cobalt(II) telluride (R3m, No. 160)
functional: DFT (r2SCAN)
absolute value of the spin moment μS at the Co site (SOC included): 1.12 μB